Calculated properties

When HfIr2Ti (Cmcm) is calculated with r²SCAN, the average net Bader charge per Hf atom is 1.76 e, the average net Bader charge per Ti atom is 1.52 e and the average net Bader charge per Ir atom is -1.64 e.
We ran r²SCAN on NiWZr2 (P4/mmm) and found that its average net Bader charge per Zr atom is 1.26 e, its average net Bader charge per W atom is -1.30 e and its average net Bader charge per Ni atom is -1.21 e.
We ran r²SCAN on Ba3Zn6Si4TeO20 (C2/m) and found that its band gap pressure coefficient is 30.6 meV/GPa, its calculated change in band gap per unit volumetric strain is -3.34 eV, its calculated volume deformation potential of the minimum direct band gap is -3.39 eV and its bulk modulus is 109 GPa.
When Ti3ZnIn (C2/m) is calculated with r²SCAN, the ρλ product along the least favorable axis is 63.2 ×10⁻¹⁶ Ω m².
We ran r2SCAN+rVV10 on CsLiZn2Br6 (C2/c) and found that its average Bader volume of Cs is 39.4 Å^3, its average Bader volume of Li is 4.0 Å^3, its average Bader volume of Zn is 13.9 Å^3 and its average Bader volume of Br is 40.7 Å^3.
When Mg3PdY (P2_1/m) is calculated with r²SCAN, the electric field gradient Vzz at Y is 4.79 ×10²¹ V/m², the asymmetry parameter of the electric field gradient at Y is 0.43, the electric field gradient Vzz at Pd is 9.96 ×10²¹ V/m², the asymmetry parameter of the electric field gradient at Pd is 0.50, the absolute value of eQV_zz/h at the palladium nucleus is 159 MHz and the highest pure quadrupole resonance frequency of palladium is 45.7 MHz.
We ran r²SCAN on Sc4RhZn (F-43m) and found that its reflectance (λ = 450 nm) is 48 %, its reflectance (λ = 550 nm) is 61 %, its reflectance (λ = 633 nm) is 56 % and its reflectance (λ = 650 nm) is 55 %.
We ran r²SCAN on F2ORu (P2_1/c) and found that its modulus of elasticity in shear is 29.0 GPa, its Young's modulus is 74.5 GPa, its Poisson ratio (ν) is 0.28, its crystal density is 5.00 g/cm3, its bulk modulus is 52.9 GPa and its universal anisotropic index is 0.91.